First-principles data

Sr2Pt5Ga4 (space group No. 69) was studied in r²SCAN, where its interband contribution to ε2 at 3 eV equals 6.6 and its interband contribution to ε2 at 5 eV equals 6.2.

Mg2Rh5B2Sb (space group No. 127) was studied in r²SCAN, where its interband contribution to ε2 at 3 eV equals 15 and its interband contribution to ε2 at 5 eV equals 7.3.

Fe6RhPd (space group Cmmm) was studied in r²SCAN, where its interband contribution to ε2 at 3 eV equals 16 and its interband contribution to ε2 at 5 eV equals 6.1.

Ag4TeS (space group No. 74) was studied in r²SCAN, where its interband contribution to ε2 at 3 eV equals 5.5 and its interband contribution to ε2 at 5 eV equals 8.4.